Calculated properties

Compound & Symmetry & System & experimental value & Method & Remark & Result \\
\hline
InGa7As8 & P1 & neutral Ga vacancy (site 7 of 7), 32-atom cell, from the pure elements & - & MACE-MPA-0 (machine-learned potential) & - & formation energy 2.3 eV \\
YAlO3 & R-3c & (11-20) surface, 5.3 Å film & - & GGA-PBE & - & mean distance to the nearest neighbour 1.930 Å; distance between the film's outermost nuclei 4.490 Å; shortest distance between two atoms 1.817 Å \\
CdCl$_8$Li$_6$ & Fm$\bar{3}$m & - & - & PBE+D3(BJ) & doubtful & hole mass (harmonic mean over directions) 1.512 m_e \\
Na$_2$NbO$_6$Ta & R3 & nitrogen on the oxygen site (N$_{\mathrm{O}}$) (site 1 of 2), 1 out of 18 & - & GGA-PBE & - & substitution energy 5.2 eV \\
NbO$_8$TaY$_2$ & P2 & - & - & GGA-PBE & - & formation energy -3.2 eV/atom \\
ThCr2Si2-type Co$_2$ScSi$_2$ & - & (100) face, 3.7 Å thick & - & LDA & - & density of states within about 0.2 eV of the Fermi level 0.892 states/eV per atom \\
SiS$_2$ (silicon disulfide) & Pa$\bar{3}$ & (001) face, 5.7 Å thick & - & revPBE & doubtful: the cells may differ in a second way, such as a distortion that only some of them made, so their differences needn't come from the stated change & electron affinity 4.6 eV \\
AlInN$_4$Sc$_2$ & C2/m & (010) face, 7.9 Å thick & - & LDA & doubtful: it includes the strain energy of another functional's geometry & surface energy 2.6 J/m2 \\
BrFeMnP & Pmm2 & - & - & rVV10 & - & lattice constant a 3.352 Å; lattice constant b 3.795 Å; lattice constant c 5.849 Å; density 4.947 g/cm³; mean distance to the nearest neighbour 2.339 Å; mean spacing of the layers 5.849 Å \\
HfSe$_6$Sn$_2$ & C2/m & - & - & PBE+D3(BJ) & - & volume 25 Å³/atom \\
NaCl-type yttrium phosphide & - & lanthanum on the yttrium site (La$_{\mathrm{Y}}$), 1 out of 16 & - & PET-OMat-S (machine-learned potential) & - & substitution energy 0.3 eV \\
hexagonal close-packed magnesium & - & (10$\bar{1}$0) face, 5.5 Å thick & Mg (P63/mmc): mean surface energy 0.79 J/m² & GGA-PBEsol & - & surface energy 0.7 J/m2 \\